Calculated properties

- the gas-phase protolysis Nb(CH3)3Cl2 + HCOOH → Nb(HCOO)(CH3)3Cl + HCl: ωB97X-D3(BJ) activation entropy at 298 K and 1 bar relative to the separated reactants on the singlet surface -183.2 J/(mol K), ΔE_ZPE (singlet TS minus separated reactants) -7.0 kJ mol⁻¹
- gas-phase abstraction from YCl₃ by CH₃ to form YCl₂ and CH₃Cl: ωB97X-D3(BJ) entropy of activation at 298 K and 1 bar (doublet pathway, from separated reactants) -119.2 J/(mol K), vibrational zero-point component of Δ‡H on the doublet PES referenced to the separated reactants 14.7 kJ mol⁻¹
- gas-phase proton-transfer reaction SiF₄ + CH₃SH → SiF₃SCH₃ + HF: ωB97X-D3(BJ) activation entropy at 298 K and 1 bar relative to the separated reactants on the singlet surface -149.4 J/(mol K), ΔE_ZPE (singlet TS minus separated reactants) -2.3 kJ mol⁻¹
- gas-phase proton-transfer reaction Zr(NH₂)Cl₃ + NH₃ → Zr(NH₂)₂Cl₂ + HCl: ωB97X-D3(BJ) activation entropy at 298 K and 1 bar relative to the separated reactants on the singlet surface -154.1 J/(mol K), ΔE_ZPE (singlet TS minus separated reactants) -5.2 kJ mol⁻¹
- the gas-phase ligand exchange TaH3Cp2 + SiH2Cl2 → TaH2Cp2Cl + SiH3Cl: ωB97X-D3(BJ) activation entropy at 298 K and 1 bar relative to the separated reactants on the singlet surface -170.1 J/(mol K), ΔE_ZPE (singlet TS minus separated reactants) 9.3 kJ mol⁻¹
- homogeneous gas reaction in which SiHCl₃ and Ga(CH₃)₃ swap ligands to yield SiHCl₂CH₃ and Ga(CH₃)₂Cl: ωB97X-D3(BJ) activation entropy at 298 K and 1 bar relative to the separated reactants on the singlet surface -188.7 J/(mol K), ΔE_ZPE (singlet TS minus separated reactants) 7.9 kJ mol⁻¹
- the gas-phase silylation RuF5 + SiHCl3 → Ru(SiCl3)F4 + HF: ωB97X-D3(BJ) quartet-path activation entropy (298 K, 1 bar) relative to the isolated reactants -166.6 J/(mol K), zero-point contribution to the activation enthalpy from separated reactants, quartet path -4.7 kJ mol⁻¹
- gas-phase proton-transfer reaction WClF₅ + HCl → WCl₂F₄ + HF: ωB97X-D3(BJ) activation entropy at 298 K and 1 bar relative to the separated reactants on the singlet surface -140.5 J/(mol K), ΔE_ZPE (singlet TS minus separated reactants) 1.9 kJ mol⁻¹
- homogeneous gas-phase ligand metathesis MoBr₄ + SiH₃N(CH₃)₂ → Mo(N(CH₃)₂)Br₃ + SiH₃Br: ωB97X-D3(BJ) standard entropy of activation at 298 K (p° = 1 bar) on the triplet surface with respect to infinitely separated reactants -192.5 J/(mol K), zero-point component of ΔH‡ for the S = 1 pathway vs. separated reactants 6.4 kJ mol⁻¹
- the gas-phase oxidative addition Pt(CH3)2(CO)2 + HBr → PtH(CH3)2Br(CO)2: ωB97X-D3(BJ) activation entropy at 298 K and 1 bar relative to the separated reactants on the singlet surface -139.2 J/(mol K), ΔE_ZPE (singlet TS minus separated reactants) 0.6 kJ mol⁻¹
- gas-phase proton-transfer reaction SiHCl₂OCH₃ + CH₃OH → SiHCl(OCH₃)₂ + HCl: ωB97X-D3(BJ) activation entropy at 298 K and 1 bar relative to the separated reactants on the singlet surface -173.0 J/(mol K), ΔE_ZPE (singlet TS minus separated reactants) 3.9 kJ mol⁻¹
- gas-phase abstraction Rh(MeCp)(chd) + NH2 → Rh(cyclo[CH2CHCHCHCHCH])(MeCp) + NH3, chd: 1,3-cyclohexadiene: ωB97X-D3(BJ) entropy of activation at 298 K and 1 bar (doublet pathway, from separated reactants) -143.9 J/(mol K), vibrational zero-point component of Δ‡H on the doublet PES referenced to the separated reactants 1.7 kJ mol⁻¹